Computed values

MgZn5O6 [P31m] by DFT-HSE06 → calculated energy band gap 2.77 eV
Ta4N3 [I4/mmm] by DFT-HSE06 → calculated energy band gap 0.00 eV
ordered Ba0.5Sr0.5Te [R3m] by GLLB-SC → calculated energy band gap 3.49 eV
Cd3Zn3S5Te [P3m1] by DFT-HSE06 → calculated energy band gap 0.47 eV
Sn3Te2I2 [C2/m] by rev-vdW-DF2 → calculated energy band gap 0.63 eV
cubic RbMgCl3, +0.5% biaxial strain in the (110) plane by DFT-PBEsol → calculated energy band gap 4.24 eV
BeZn2Te3 [P3m1], at 2 GPa by HSEsol → calculated energy band gap 2.54 eV
La2PdCuGe2 [P-6m2] by HISS → calculated energy band gap 0.00 eV
V4GaGe [P4/mmm], +1% biaxial strain in the (001) plane by DFT-r2SCAN → calculated energy band gap 0.00 eV
CoNi3Pd2 [P3m1] by DFT (LDA) → calculated energy band gap 0.00 eV
MgLi2SiSe4 [I-42m] by HISS+SOC → calculated energy band gap 3.84 eV
Ba2SrNa [Pmmm], on the lattice of Ba2SrCa by TM → calculated energy band gap 0.00 eV